First-principles data

| Formula | Method | Remark | Result |
|---|---|---|---|
| amorphous Ge28Se49Te23 | r²SCAN+rVV10 | a learned potential made the glass | site-averaged Ge Born charge 2.42 e; site-averaged Se Born charge -1.35 e; site-averaged Te Born charge -0.07 e |
| amorphous Sb16Ge14Se53Te17 | r²SCAN+rVV10 | a learned potential made the glass | site-averaged Ge Born charge 2.54 e; site-averaged Sb Born charge 3.04 e; site-averaged Se Born charge -1.59 e; site-averaged Te Born charge 0.04 e |
| amorphous Ta–Al–Zr–O (20.9 at.% Ta, 4.9 at.% Al, 4.9 at.% Zr and 69.3 at.% O) | r²SCAN+rVV10 | a learned potential made the glass | site-averaged Al Born charge 3.29 e; site-averaged O Born charge -2.40 e; site-averaged Ta Born charge 5.95 e; site-averaged Zr Born charge 5.30 e |
| amorphous SiSe (atomic ratio Si:Se = 41:59) | r²SCAN+rVV10 | a learned potential made the glass | site-averaged Se Born charge -1.21 e; site-averaged Si Born charge 1.74 e |
| amorphous TeO2 | r²SCAN+rVV10 | a learned potential made the glass | site-averaged O Born charge -2.26 e; site-averaged Te Born charge 4.52 e |
| amorphous Al–La–Y–O (26.4 at.% Al, 8.8 at.% La, 4.8 at.% Y and 60 at.% O) | r²SCAN+rVV10 | a learned potential made the glass | site-averaged Al Born charge 2.68 e; site-averaged La Born charge 3.93 e; site-averaged O Born charge -2.04 e; site-averaged Y Born charge 3.63 e |
| amorphous Sb31As19Se50 | r²SCAN+rVV10 | a learned potential made the glass | site-averaged As Born charge 0.48 e; site-averaged Sb Born charge 2.84 e; site-averaged Se Born charge -1.94 e |
| amorphous Ge23Sb23Te54 | r²SCAN+rVV10 | a learned potential made the glass | site-averaged Ge Born charge 2.08 e; site-averaged Sb Born charge 2.87 e; site-averaged Te Born charge -2.05 e |